Calculated properties

a-SiO2 slab with 4.1 surface OH per nm², reaction O-[C5H15N2Si]* + HfCl4 → O-HfCl3* + [C5H15N2Si]Cl at a full inhibitor layer of tris(dimethylamino)(methyl)silane (bound by SiMe(NMe2)3 + H* → SiC5H15N2* + C2H7N; 1.4 per nm²), 1.45 nm² of surface per supercell by rev-vdW-DF2//r2SCAN+rVV10 (remark: not checked against measurements; an unconfirmed saddle; one patch of a glass that a learned potential made; other bonds change too; the slab has a lower form) -> ETS relative to the separated reactants 0.87 eV, transition-state energy relative to the adsorbed state 1.49 eV